Calculated properties

- Y2Rh2Sb [#71]: HISS+SOC density of states within about 0.2 eV of the Fermi level 0.265 states/eV per atom
- CuAlSnTe4 [#82]: HSE06 calculated smallest direct gap 1.301 eV
- VCuNi [#187]: r²SCAN density of states within about 0.2 eV of the Fermi level 0.815 states/eV per atom, mean Fermi velocity 3.140 10⁵ m/s
- YPd2Al3 [#191], biaxially strained by +3% in the (10-10) plane: PBEsol+SOC density of states within about 0.2 eV of the Fermi level 0.418 states/eV per atom
- Cs4Na2Li2Te3Se [Fmm2]: optB88-vdW (remark: doubtful: it includes the strain energy of another functional's geometry) formation energy -1.2 eV/atom
- HfPbSi2O8 [#119]: SG4 hole mass (harmonic mean over directions) 2.386 m_e
- In2GaAlP4 [P3m1], at 6 GPa: HSE06 calculated band gap 1.7 eV; vs observed: Al0.25Ga0.25In0.5P (alloy, F-43m) at ambient pressure: band gap = 2.25 eV (disordered alloy, at direct-indirect crossover composition)
- NiIr5 [#187], at the lattice parameters of NiCu5: HSE06 calculated band gap 0.0 eV